At the r2SCAN-D4/SMD//B3LYP-D4 level, aqueous-phase scission of the silicon–oxygen bond in Si(OSiH₃)₃-OSiH₃ (a molecular model for SiO₂) by the H₂F₃⁻ ion (associative attack at 1 molar etchant, with 3 more water molecules included explicitly) (remark: this method missed its lab check) shows a G_rel of the reactant complex (RC) at 25 °C, with the infinitely separated reactants set to zero of 27.6 kJ/mol, a relative Gibbs energy of TS1 (Si-F formation, 25 °C, separated reactants taken as zero) of 43.8 kJ/mol, a G(first intermediate, adduct) − G(separated reactants) at 25 °C of 28.1 kJ/mol, a TS2 free energy referenced to the free reactants (H-transfer step, T = 25 °C) of 42.7 kJ/mol, a ΔG of the second intermediate vs. separated reactants (adduct, 25 °C) of 41.0 kJ/mol and a ΔG(TS3, Si–O cleavage) vs. separated reactants at 25 °C of 51.7 kJ/mol.
At the ωB97M-V/SMD//B3LYP-D4 level, the aqueous cleavage of the Si-P bond of SiH2(OH)-PH2 (a cluster model of phosphorus-doped silicon) by water (helped by NH3) (associative attack at 1 molar etchant, with 3 more water molecules included explicitly) (remark: this method missed its lab check) shows a G_rel of the reactant complex (RC) at 25 °C, with the infinitely separated reactants set to zero of 20.2 kJ/mol, a Gibbs free energy difference ΔG at 25 °C of transition state 1 (Si-O formation accompanied by H transfer) with respect to the sum of the isolated reactants of 52.0 kJ/mol, a G(first intermediate, adduct) − G(separated reactants) at 25 °C of 39.1 kJ/mol, a G_rel(TS2) at 25 °C (Si–P bond rupture, isolated reactants = 0) of 41.9 kJ/mol, a G_rel of intermediate 2 after bond scission and attachment of a new group to the center (25 °C, reference: separated reactants) of 13.3 kJ/mol and a free energy of the third activated complex (H transfer) relative to the sum of the individual reactant free energies at 25 °C of 22.9 kJ/mol.
According to LC-ωPBE-D3(BJ)/SMD//B3LYP-D4, the Si-N cleavage reaction in silicon nitride wet etching by aqueous OH⁻ (model cluster SiF₃-NHSiF₃) (associative attack at 1 molar etchant, with 3 more water molecules included explicitly) (remark: this method missed its lab check) has a G_rel of the reactant complex (RC) at 25 °C, with the infinitely separated reactants set to zero of -30.2 kJ/mol, a ΔG_TS1 vs. isolated reactants (Si–O bond making plus 2 H transfers, T = 25 °C) of 5.8 kJ/mol, a G(first intermediate, adduct) − G(separated reactants) at 25 °C of -98.4 kJ/mol, a ΔG of the second intermediate vs. separated reactants (adduct, 25 °C) of -61.9 kJ/mol, a Gibbs free energy of the third transition state (Si–N cleavage with 2 H transfers) relative to the separated reactants at 25 °C of -18.0 kJ/mol and a relative Gibbs energy of the post-reaction complex (25 °C, separated reactants as zero) of -110.5 kJ/mol.
According to PBE0-D3(BJ)/SMD//B3LYP-D4, acid-promoted hydrolysis of the Hf–N linkage in HfF₃-NH₂, a molecular model of surface-oxidised hafnium nitride, by H₃O⁺ in the aqueous phase (microsolvated by 3 additional H2O, c(etchant) = 1 mol/L, bond hydrolysis) (remark: this method missed its lab check; includes the metal's uptake of water; the metal may hold too few waters) has a G_rel of the reactant complex (RC) at 25 °C, with the infinitely separated reactants set to zero of -142.3 kJ/mol, a Gibbs energy of the transition state relative to the separated reactants (Hf-N breaking and H transfer, 25 °C) of -91.1 kJ/mol and a relative Gibbs energy of the post-reaction complex (25 °C, separated reactants as zero) of -165.3 kJ/mol.
At the PBE0-D3(BJ)/SMD//B3LYP-D4 level, Si(CH₃)F₂–OSiH₃ + H₃O⁺(aq) (Si–O acid hydrolysis, low-k OSG cluster model) (associative attack at 1 molar etchant, with 3 more water molecules included explicitly) (remark: this method missed its lab check; probably too high, as the hydronium must stay beside the bond) shows a G_rel of the reactant complex (RC) at 25 °C, with the infinitely separated reactants set to zero of 36.4 kJ/mol, a G(first intermediate, adduct) − G(separated reactants) at 25 °C of 87.4 kJ/mol, a TS2 free energy referenced to the free reactants (H-transfer step, T = 25 °C) of 96.3 kJ/mol, a ΔG of the second intermediate vs. separated reactants (adduct, 25 °C) of 88.2 kJ/mol and a relative Gibbs energy of the post-reaction complex (25 °C, separated reactants as zero) of 51.4 kJ/mol.
According to PBE0-D3(BJ)/SMD//B3LYP-D4, the aqueous cleavage of the Si-O bond of Si(CH3)(OH)2-OSiH3 (a cluster model of a low-k organosilicate) by HF (1 further explicit water, etchant at 1 mol/L, associative path) (remark: this method missed its lab check) has a G_rel of the reactant complex (RC) at 25 °C, with the infinitely separated reactants set to zero of 16.4 kJ/mol, a ΔG_TS1 vs. isolated reactants (Si–F bond making plus 2 H transfers, T = 25 °C) of 88.9 kJ/mol, a ΔG(INT) vs. separated reactants (adduct, 25 °C) of 62.3 kJ/mol, a ΔG‡ of TS2 (Si–O scission with 2 H transfers, 25 °C) measured from the separated reactants of 79.6 kJ/mol and a relative Gibbs energy of the post-reaction complex (25 °C, separated reactants as zero) of 4.1 kJ/mol.
At the ωB97M-V/SMD//B3LYP-D4 level, neutral aqueous hydrolysis of Ti(OH)₃–OTi(OH)₃ (a cluster mimicking TiO₂) at the Ti–O bond (microsolvated by 3 additional waters, hydrolysis in pure water) (remark: this method missed its lab check; includes the metal's uptake of water; the metal may hold too few waters; forms with a further bridge, which can be much lower, were left out) shows a G_rel of the reactant complex (RC) at 25 °C, with the infinitely separated reactants set to zero of -4.2 kJ/mol, a free energy barrier to Ti–O bond breaking measured from the isolated reactants at 25 °C of 37.8 kJ/mol and a relative Gibbs energy of the post-reaction complex (25 °C, separated reactants as zero) of 26.8 kJ/mol.
According to r2SCAN-D4/SMD//B3LYP-D4, the aqueous cleavage of the Si-N bond of Si(OH)2F-NHSiH3 (a cluster model of silicon nitride) by HF2⁻ with NH4⁺ (3 further explicit waters, etchant at 1 mol/L, its parts already together, associative path) (remark: this method missed its lab check) has a G_rel of the reactant complex (RC) at 25 °C, with the infinitely separated reactants set to zero of 5.3 kJ/mol, a relative Gibbs energy of TS1 (Si-F formation, 25 °C, separated reactants taken as zero) of 31.4 kJ/mol, a G(first intermediate, adduct) − G(separated reactants) at 25 °C of 3.9 kJ/mol, a TS2 free energy referenced to the free reactants (H-transfer step, T = 25 °C) of 8.8 kJ/mol, a ΔG of the second intermediate vs. separated reactants (adduct, 25 °C) of -11.3 kJ/mol and a ΔG(TS3, Si–N cleavage) vs. separated reactants at 25 °C of -6.0 kJ/mol.